| formula | symmetry | case | method | result |
|---|---|---|---|---|
| Mg$_2$Pb$_3$GeSn$_2$Se$_8$ | C2/m, no. 12 | - | PET-OMat-S (machine-learned potential) | aggregate shear-wave velocity V$_S$ 2.030 km s⁻¹; θ$_D$ from the mean sound velocity 225.8 K |
| ordered Mg$_{0.5}$Cd$_{0.5}$S$_{0.5}$Se$_{0.5}$(010) | Pmc2$_1$, no. 26 | 21.5 Å thick layer | HISS | ionisation energy 7.04 eV |